First-principles data

We ran HSE06-D3(BJ)//r2SCAN+rVV10 on the etch step (*Ge)2(*SiH)Ge• + CCl4(g) → (*Ge)2(*SiH)GeCl + CCl3(g) (the dangling bond taking Cl from CCl4) on H-terminated Si0.5Ge0.5(100)-(2×1) with one H per dimer atom (1.22 nm² cell) (remark: its k-points omit Γ, so the gap may be too wide; one random arrangement of the alloy) and found that its lowest unoccupied orbital energy ε_LUMO of the slab relative to E_vac (post-step, any volatile product removed) is -3.55 eV.
When the reaction O-H* + SiMe(NMe2)3 → O-SiMe(NMe2)2* + HNMe2 (first ligand exchange) on amorphous SiO2 with a surface OH density of 4.1 nm⁻² (1.45 nm² cell) is calculated with HSE06-D3(BJ)//r2SCAN+rVV10 (remark: one patch of a glass that a learned potential made), the lowest unoccupied eigenvalue of the final-state slab (E_vac = 0, any gas-phase product removed) is -1.26 eV.